Calculated properties

AlN, H–H complex (Hᵢ–Hᵢ), most stable geometry for each charge state | HSE (remark: not checked against measurements) | lowest principal elastic dipole moment at charge 0 (positive sign: defect expands the lattice) 5.9 eV | second-largest principal component of the elastic dipole tensor for charge state 0 (positive if the defect expands the lattice) 5.9 eV | elastic dipole tensor, max. principal value (q = 0, > 0 for expansion) 6.3 eV
MgO (space group Fm-3m), interstitial N, in the lowest form on its migration path | GGA-PBEsol (remark: the supercell may bias an open shell's anisotropy; not checked against measurements) | minimum principal component of the elastic dipole tensor, charge state +1, Fermi level at the valence band maximum (positive for expansion) 12.8 eV | middle principal elastic dipole moment at charge +1, Fermi level at VBM (sign convention: positive expands the crystal) 12.8 eV | elastic dipole tensor, max. principal value (q = +1, EF at VBM, > 0 for expansion) 18.8 eV
Si, C–N complex (Cᵢ–Nᵢ), most stable geometry for each charge state | DD-r2SCAN | minimum principal component of the elastic dipole tensor, charge state -1, Fermi level at the valence band maximum (positive for expansion) -1.5 eV | middle principal elastic dipole moment at charge -1, Fermi level at VBM (sign convention: positive expands the crystal) 4.5 eV | elastic dipole tensor, max. principal value (q = -1, EF at VBM, > 0 for expansion) 25.6 eV
Ge, Y on a lattice site (Y_Ge), most stable geometry for each charge state | HSE | minimum principal component of the elastic dipole tensor, charge state +1, Fermi level at the valence band maximum (positive for expansion) -6.1 eV | middle principal elastic dipole moment at charge +1, Fermi level at VBM (sign convention: positive expands the crystal) 12.5 eV | elastic dipole tensor, max. principal value (q = +1, EF at VBM, > 0 for expansion) 12.5 eV
wurtzite GaN (space group P63mc), F on N's site next to Li on Ga's site, in its lowest form at each charge | HSEsol (remark: not checked against measurements) | minimum principal component of the elastic dipole tensor, charge state +1, Fermi level at the valence band maximum (positive for expansion) 2.5 eV | middle principal elastic dipole moment at charge +1, Fermi level at VBM (sign convention: positive expands the crystal) 9.1 eV | elastic dipole tensor, max. principal value (q = +1, EF at VBM, > 0 for expansion) 10.0 eV
m-HfO₂, Ru dopant on a Hf site (Ru_Hf), most stable geometry for each charge state | r²SCAN (remark: the supercell may bias an open shell's anisotropy; not checked against measurements) | minimum principal component of the elastic dipole tensor, charge state +1, Fermi level at the valence band maximum (positive for expansion) -12.1 eV | middle principal elastic dipole moment at charge +1, Fermi level at VBM (sign convention: positive expands the crystal) -2.8 eV | elastic dipole tensor, max. principal value (q = +1, EF at VBM, > 0 for expansion) 3.2 eV
3C-SiC, N–vacancy complex (N_C–V_C), in the lowest-energy configuration along its migration path | HSE (remark: a rival form or path lies close; the pair may not be bound; not checked against measurements) | minimum principal component of the elastic dipole tensor, charge state +2, Fermi level at the valence band maximum (positive for expansion) -9.7 eV | middle principal elastic dipole moment at charge +2, Fermi level at VBM (sign convention: positive expands the crystal) -9.5 eV | elastic dipole tensor, max. principal value (q = +2, EF at VBM, > 0 for expansion) 1.3 eV
theta-Al₂O₃, Al-site vacancy (V_Al), most stable geometry for each charge state | DD-r2SCAN (remark: the supercell may bias an open shell's anisotropy; not checked against measurements) | minimum principal component of the elastic dipole tensor, charge state -1, Fermi level at the valence band maximum (positive for expansion) -13.5 eV | middle principal elastic dipole moment at charge -1, Fermi level at VBM (sign convention: positive expands the crystal) -3.9 eV | elastic dipole tensor, max. principal value (q = -1, EF at VBM, > 0 for expansion) 7.1 eV
β-Si3N4 (space group P63/m), Si on N's site next to a vacancy of N, in its lowest form at each charge | HSE (remark: not checked against measurements) | lowest principal elastic dipole moment at charge 0 (positive sign: defect expands the lattice) -2.3 eV | second-largest principal component of the elastic dipole tensor for charge state 0 (positive if the defect expands the lattice) 21.7 eV | elastic dipole tensor, max. principal value (q = 0, > 0 for expansion) 36.8 eV
C (space group Fd3̄m), Sc on a lattice site (Sc_C), most stable geometry for each charge state | HSE (remark: the spin is unsure) | minimum principal component of the elastic dipole tensor, charge state +1, Fermi level at the valence band maximum (positive for expansion) 25.4 eV | middle principal elastic dipole moment at charge +1, Fermi level at VBM (sign convention: positive expands the crystal) 33.2 eV | elastic dipole tensor, max. principal value (q = +1, EF at VBM, > 0 for expansion) 52.6 eV
ordered Hf₀.₅Zr₀.₅O₂ (space group Pc), Hf-site vacancy (V_Hf), ordered alloy, lowest-energy configuration for each charge state | r²SCAN (remark: not checked against measurements) | minimum principal component of the elastic dipole tensor, charge state -2, Fermi level at the valence band maximum (positive for expansion) -3.2 eV | middle principal elastic dipole moment at charge -2, Fermi level at VBM (sign convention: positive expands the crystal) 8.5 eV | elastic dipole tensor, max. principal value (q = -2, EF at VBM, > 0 for expansion) 17.2 eV
α-quartz SiO2 (space group P3221), As on Si's site next to interstitial O, in its lowest form at each charge | r²SCAN (remark: not checked against measurements) | minimum principal component of the elastic dipole tensor, charge state -1, Fermi level at the valence band maximum (positive for expansion) 0.6 eV | middle principal elastic dipole moment at charge -1, Fermi level at VBM (sign convention: positive expands the crystal) 8.3 eV | elastic dipole tensor, max. principal value (q = -1, EF at VBM, > 0 for expansion) 11.6 eV
wurtzite ZnO (space group P63mc), F on O's site next to Na on Zn's site, in its lowest form at each charge | HSE (remark: not checked against measurements) | lowest principal elastic dipole moment at charge 0 (positive sign: defect expands the lattice) 6.5 eV | second-largest principal component of the elastic dipole tensor for charge state 0 (positive if the defect expands the lattice) 7.5 eV | elastic dipole tensor, max. principal value (q = 0, > 0 for expansion) 7.9 eV
InGaZnO₄ (space group P2/m), Re dopant on a Ga site (Re_Ga), cation-ordered structure, lowest-energy configuration for each charge state | r²SCAN (remark: the supercell may bias an open shell's anisotropy; not checked against measurements) | minimum principal component of the elastic dipole tensor, charge state +3, Fermi level at the valence band maximum (positive for expansion) 10.4 eV | middle principal elastic dipole moment at charge +3, Fermi level at VBM (sign convention: positive expands the crystal) 13.6 eV | elastic dipole tensor, max. principal value (q = +3, EF at VBM, > 0 for expansion) 24.9 eV
monoclinic Ga₂O₃, N–vacancy complex (N_O–V_O), most stable geometry for each charge state | r²SCAN (remark: not checked against measurements) | minimum principal component of the elastic dipole tensor, charge state +1, Fermi level at the valence band maximum (positive for expansion) 5.7 eV | middle principal elastic dipole moment at charge +1, Fermi level at VBM (sign convention: positive expands the crystal) 6.6 eV | elastic dipole tensor, max. principal value (q = +1, EF at VBM, > 0 for expansion) 12.1 eV
cubic TaC, O–vacancy complex (O_C–V_C), in the lowest-energy configuration along its migration path | GGA-PBEsol (remark: not checked against measurements) | algebraically smallest eigenvalue of Pij, the elastic dipole tensor (positive if the crystal expands) -2.4 eV | P2, elastic dipole tensor eigenvalue with P1 ≤ P2 ≤ P3 (positive for expansion) -1.5 eV | highest principal component of the elastic dipole tensor, P_max (positive for expansion of the host) -1.3 eV
m-ZrO₂, Mg dopant on a Zr site (Mg_Zr), most stable geometry for each charge state | HSE (remark: not checked against measurements) | minimum principal component of the elastic dipole tensor, charge state -2, Fermi level at the valence band maximum (positive for expansion) -3.4 eV | middle principal elastic dipole moment at charge -2, Fermi level at VBM (sign convention: positive expands the crystal) -1.9 eV | elastic dipole tensor, max. principal value (q = -2, EF at VBM, > 0 for expansion) 6.3 eV
MnP-type NiSi (space group Pnma), Ga on Si's site | RPBE (remark: not checked against measurements) | algebraically smallest eigenvalue of Pij, the elastic dipole tensor (positive if the crystal expands) 1.8 eV | P2, elastic dipole tensor eigenvalue with P1 ≤ P2 ≤ P3 (positive for expansion) 2.7 eV | highest principal component of the elastic dipole tensor, P_max (positive for expansion of the host) 3.7 eV
θ-TaN, Mn dopant on a Ta site (Mn_Ta) | GGA-PBEsol (remark: not checked against measurements) | algebraically smallest eigenvalue of Pij, the elastic dipole tensor (positive if the crystal expands) -10.6 eV | P2, elastic dipole tensor eigenvalue with P1 ≤ P2 ≤ P3 (positive for expansion) -4.9 eV | highest principal component of the elastic dipole tensor, P_max (positive for expansion of the host) -4.9 eV
cubic In₂O₃, F–H complex (Fᵢ–Hᵢ), most stable geometry for each charge state | HSEsol (remark: the supercell may bias an open shell's anisotropy; not checked against measurements) | minimum principal component of the elastic dipole tensor, charge state +1, Fermi level at the valence band maximum (positive for expansion) 5.8 eV | middle principal elastic dipole moment at charge +1, Fermi level at VBM (sign convention: positive expands the crystal) 13.3 eV | elastic dipole tensor, max. principal value (q = +1, EF at VBM, > 0 for expansion) 15.6 eV
Ru, Si on a lattice site (Si_Ru) | r²SCAN (remark: the same calculation in PBEsol missed its lab check) | algebraically smallest eigenvalue of Pij, the elastic dipole tensor (positive if the crystal expands) -2.8 eV | P2, elastic dipole tensor eigenvalue with P1 ≤ P2 ≤ P3 (positive for expansion) -2.8 eV | highest principal component of the elastic dipole tensor, P_max (positive for expansion of the host) -0.8 eV
zinc-blende SiGe (space group F-43m), Ga on Si's site next to a vacancy of Si, an ordered alloy, in its lowest form at each charge | DD-r2SCAN (remark: not checked against measurements) | lowest principal elastic dipole moment at charge 0 (positive sign: defect expands the lattice) -12.0 eV | second-largest principal component of the elastic dipole tensor for charge state 0 (positive if the defect expands the lattice) -3.6 eV | elastic dipole tensor, max. principal value (q = 0, > 0 for expansion) 2.8 eV
tetragonal rutile SnO₂, Zn dopant on a Sn site (Zn_Sn), most stable geometry for each charge state | HSE (remark: not checked against measurements) | minimum principal component of the elastic dipole tensor, charge state -2, Fermi level at the valence band maximum (positive for expansion) 1.7 eV | middle principal elastic dipole moment at charge -2, Fermi level at VBM (sign convention: positive expands the crystal) 2.6 eV | elastic dipole tensor, max. principal value (q = -2, EF at VBM, > 0 for expansion) 6.3 eV
Au, Ge-vacancy complex (Ge_Au–V_Au), in the lowest-energy configuration along its migration path | RPBE (remark: a rival form or path lies close; the same calculation in PBEsol missed its lab check) | algebraically smallest eigenvalue of Pij, the elastic dipole tensor (positive if the crystal expands) -5.2 eV | P2, elastic dipole tensor eigenvalue with P1 ≤ P2 ≤ P3 (positive for expansion) -5.1 eV | highest principal component of the elastic dipole tensor, P_max (positive for expansion of the host) -4.4 eV